First-principles data

rev-vdW-DF2//r²SCAN+rVV10 run on Cu2O(100) surface bearing 5.6 bridging OH groups per nm², representing the native oxide of copper, reaction C2H3O2* + H2 → AcOH + H* at a full inhibitor layer of acetic acid (bound by AcOH + OH* → C2H3O2* + H2O; 5.6 per nm²), 1.43 nm² cell (remark: r2SCAN+rVV10 missed its lab check on layers' densities and losses; the gaseous product is hardly bound there; the reference surface relaxed to a lower form) finished: reaction energy (from the separated reactants to the adsorbed products) = 0.66 eV
ωB97X-D3(BJ) run on prereaction complex for the ligand exchange Zn(C2H5)2(g) + AlI3(g) → Zn(C2H5)I(g) + Al(C2H5)I2(g), singlet finished: entropy at 298 K and 1 bar relative to the separated reactants = -187.4 J/(mol K), Zn-I distance (additional bond between the two reactants) = 3.09 Å, Zn-I Mayer bond order (additional bond between the two reactants) = 0.17, C-Al distance (additional bond between the two reactants) = 2.36 Å, C-Al Mayer bond order (additional bond between the two reactants) = 0.34, H-Al distance (additional bond between the two reactants) = 2.07 Å
r2SCAN run on amorphous In-Ga-Zn oxide (In:Ga:Zn = 2:1:1), Zn atom (with a share of the trapped electrons; neighbours O at 1.92, 2.00 and 2.18 Å; nearest metal Ga at 2.34 Å; 4.05 Å from the defect) at interstitial H (charge -1; as a hydroxyl; nearest metals Ga at 2.4 Å, In at 2.7 Å, In at 2.7 Å, In at 2.8 Å and In at 2.8 Å) (remark: such values missed their lab check; a learned potential made the glass; metals trap two of the electrons, and in HSE06 such forms are almost never as stable as charge +1; the sign means little, as η is near 1) finished: quadrupole coupling C_Q of ⁶⁷Zn = -25.5 MHz, field-gradient asymmetry η = 0.97
rev-vdW-DF2 run on flake-C13 adsorbed on Rh(111), flake-C13: three fused rings of six bare carbon atoms, around one that they share finished: shortest bond from adsorbate C to surface Rh = 1.96 Å, longest C-C bond length within the adsorbate = 1.48 Å